DFT results

r2SCAN predicts that Al1 Ni9 Sn2 (space group P4/mmm) has an average Bader charge of Ni of -0.35 e, an average Bader charge of Al of 2.00 e and an average Bader charge of Sn of 0.58 e.

r2SCAN predicts that Fe6 Ga6 Ho1 (space group Immm) has an average QTAIM atomic volume of Ho of 15.1 Å^3, an average QTAIM atomic volume of Fe of 12.7 Å^3 and an average QTAIM atomic volume of Ga of 15.4 Å^3.

r2SCAN gives Al1 Ce1 Rh1 (space group Pnma) a minimum Ce–Rh interatomic distance of 2.60 Å and a minimum Rh–Al interatomic distance of 2.60 Å.

r2SCAN+U gives Cs1 Ga1 I6 U1 (space group P-31c) a formation enthalpy of -1.09 eV/atom.

r2SCAN predicts that ScMnGa2 (space group Cmcm) has a 4p-projected electron count per Ga site in the occupied bands of 2.6 and a centroid of the occupied Ga 4p PDOS (E_F = 0) of -2.97 eV.

r2SCAN+rVV10 gives Br8 K2 Pu1 Sn1 (space group P2/m) a net magnetization of 0.00 Bohr magnetons per atom.

r2SCAN+U gives Co1 In1 La2 O6 (space group P21/c) an EFG tensor eigenvalue V_zz for La of -12.1 ×10²¹ V/m², an EFG asymmetry (La) of 0.24, an unsigned quadrupole coupling constant (QCC) of La of 60.4 MHz, a highest ν_NQR(La) of 12.9 MHz, an EFG tensor eigenvalue V_zz for Co of -0.42 ×10²¹ V/m² and an EFG asymmetry (Co) of 0.57.

r2SCAN gives Fe1 Se5 Zn4 (space group Cm) a mean local plus induced spin moment per Fe atom of 3.88 μ_B.